With r²SCAN, harmonic, we obtain for tetragonal Sc3Ni2Os4 in I41/amd a frequency of the lowest-lying optic mode at the Brillouin-zone centre (r²SCAN, imaginary taken as negative) of 70 cm⁻¹, a maximum Γ-point phonon frequency ω_max (r²SCAN, no non-analytic term correction) of 294 cm⁻¹, a lowest cell-doubling phonon frequency (r2SCAN, negative if imaginary) of 37 cm⁻¹, a r2SCAN most negative phonon frequency (0 if no imaginary modes) of 0 cm⁻¹, a phonon cutoff frequency from r2SCAN of 295 cm⁻¹ and a r2SCAN phonon frequency averaged over all modes of 166 cm⁻¹.

With r²SCANh, we obtain for rhombohedral Li2Sn2Te3 in R-3m (remark: without LO-TO splitting) a maximum zone-center phonon frequency (no LO-TO splitting) of 287 cm⁻¹.

With r²SCANh, we obtain for LaAsS in Pnma a net magnetization of 0.0 μB/atom.

Calculations on GeB2O5 in P21 with DFT-HSE06 yield a cell volume per atom of 10 Å³/atom.

Calculations on BeCN2 in Cmc21 with DFT-HSE06 yield a calculated energy band gap of 2.0 eV.

With DFT-r2SCAN, we obtain for tetragonal AcCdGa3 in I-4m2 a cell volume per atom of 23 Å³/atom.

In experiments on Sc6WO12 (R-3), the formation enthalpy is -6577.2 kJ/mol. Calculations on Sc6WO12 in R-3 with DFT-r2SCAN yield a ΔHf of -3.6 eV/atom.

Calculations on the rhombohedral ordered Sb2Se2.5S0.5 (0001) surface in R3m with r²SCAN+rVV10 yield an E_surf of 0.2 J/m².

Calculations on tetragonal K2BaO in P4/nmm with DFT-r2SCAN yield a ΔHf of -1.3 eV/atom.

Calculations on hexagonal ZnTiO3 with Meep, on r²SCAN with the gap of HSE06 yield a polarization extinction ratio (PER) of the wire grid at 193 nm of 40.1 dB and a wire-grid polarizer transmittance at 193 nm of 28 %.

Measurements on TlCu3S2 (C2/m) find a formation enthalpy of -145.8 kJ/mol, or -0.2519 eV/atom (298 K, EMF). Calculations on trigonal TlCu3S2 in P-3m1 with DFT-r2SCAN yield a ΔHf of -0.3 eV/atom.

With optB86b-vdW, we obtain for LaAuBi2 in P4/nmm a density ρ of 11.33 g/cm3, an energy relative to competing phases of 28 meV atom⁻¹ and a total density of states (TDOS) at EF of 0.34 per eV per atom.